| Crystal | Functional | Hirshfeld charge on the Nb in the first reactant [e] | Si-Si distance (reacting bond in the second reactant) [Å] | Si-Si Mayer bond order (reacting bond in the second reactant) | Hirshfeld charge on the Si at the reaction site in the second reactant [e] |
|---|---|---|---|---|---|
| bimolecular gas-phase addition [Nb((CH₃)₃CN)(N(CH₃)₂)3] + Si₂H₆ → [Nb(SiH₃NC(CH₃)₃)(N(CH₃)₂)3(SiH₃)] | ωB97X-D3(BJ) | 0.78 | 2.33 | 0.95 | 0.2 |